Computed values

crystal & space group & system & functional & remark & energy of substitution [eV] \\
\hline
LuF$_{3}$ & P$\bar{3}$m1, trigonal & calcium atom occupying a lutetium lattice site, +1.2% biaxial strain in the (0001) plane, 1/9 doping & PBE & doubtful & 5.55 \\